Task: estimate the PBEsol on r2SCAN+rVV10 geometries result for a free-standing (010) film of 5 cation layers cut from polar orthorhombic (Pca21) HfO2 (polar axis c, bare) (remark: not checked against measurements).
Answer: ΔE_bulk of the parent phase relative to the m-phase (P21/c) 60.0 meV per cation

Task: estimate the r2SCAN-D4//PBE0-D3(BJ) result for the gas-phase reaction Te(SiMe3)2 + NH3 → Te(SiMe3)(NH2) + SiHMe3 (remark: not checked against measurements; the barrier from the reactants' complex may be much higher).
Answer: one-step barrier height in enthalpy at 298 K with respect to the free reactants 288.5 kJ mol⁻¹